{"compound": "Ca4GeTe5", "space_group": "I4/mmm", "method": "PBEsol", "remark": "without LO-TO splitting", "top zone-centre optical mode [cm^-1]": 190}
{"compound": "δ′-Ti2N", "space_group": "I41/amd", "system": "+2% biaxial strain in the (001) plane, other dimensions held", "method": "GFN1-xTB (tight binding)", "remark": "without LO-TO splitting", "top zone-centre optical mode [cm^-1]": 303}
{"compound": "CsPb2F5", "space_group": "I4/mmm", "system": "-1.6% uniaxial strain along [100]", "method": "PBEsol", "remark": "without LO-TO splitting", "top zone-centre optical mode [cm^-1]": 306}
{"compound": "aluminum orthoniobate (AlNbO4)", "space_group": "F-43m, no. 216", "system": "pressure: 6 GPa", "method": "PBEsol", "remark": "without LO-TO splitting", "top zone-centre optical mode [cm^-1]": 1114}
{"compound": "trifluorophosphine sulfide (PSF3)", "space_group": "Pmn21, no. 31", "method": "HSE06+D3", "remark": "without LO-TO splitting", "top zone-centre optical mode [cm^-1]": 960}
{"compound": "Sr-Mg-In compound SrMg2In2", "space_group": "I4/mmm, no. 139", "method": "PET-MAD-S 1.6 (machine-learned potential)", "remark": "doubtful: it relaxed to a cell whose proportions differ from the given one's by over 8%; without LO-TO splitting", "top zone-centre optical mode [cm^-1]": 277}
{"compound": "MgZn2S2Te", "space_group": "P3m1", "method": "PBEsol", "remark": "without LO-TO splitting", "top zone-centre optical mode [cm^-1]": 339}
{"compound": "ordered InTe0.5Se0.5", "space_group": "Cm, no. 8", "system": "+3% strain along [010], no Poisson relaxation", "method": "HSE06+D3", "remark": "without LO-TO splitting", "top zone-centre optical mode [cm^-1]": 210}
{"compound": "CdAlAsS", "space_group": "R3m, no. 160", "method": "PBEsol", "remark": "without LO-TO splitting", "top zone-centre optical mode [cm^-1]": 407}
{"compound": "In6P3BiSb2", "space_group": "P3m1, no. 156", "method": "PET-OMat-S (machine-learned potential)", "remark": "without LO-TO splitting", "top zone-centre optical mode [cm^-1]": 291}
{"compound": "D1a WNi4", "system": "uniaxial [110] strain of -2.4%", "method": "r²SCAN", "remark": "without LO-TO splitting", "top zone-centre optical mode [cm^-1]": 280}
{"compound": "GaAlAsSb", "space_group": "P3m1", "method": "r²SCAN", "remark": "without LO-TO splitting", "top zone-centre optical mode [cm^-1]": 364}
{"compound": "Co-Cu-Al compound Co2Cu2Al", "space_group": "I4/mmm, no. 139", "method": "PET-OMat-S (machine-learned potential)", "remark": "without LO-TO splitting", "top zone-centre optical mode [cm^-1]": 319}
{"compound": "ordered ZrSe0.5S0.5", "space_group": "Imma, no. 74", "method": "PBEsol", "remark": "without LO-TO splitting", "top zone-centre optical mode [cm^-1]": 294}
{"compound": "vanadium diantimonide (VSb2)", "space_group": "I4/mcm, no. 140", "system": "using the FeSb2 cell parameters", "method": "PBEsol", "remark": "without LO-TO splitting", "top zone-centre optical mode [cm^-1]": 253}
{"compound": "CdAl3N (cadmium aluminum nitride)", "space_group": "Pm-3m, no. 221", "system": "using the CdSc3N cell parameters", "method": "PBEsol", "remark": "without LO-TO splitting", "top zone-centre optical mode [cm^-1]": 184}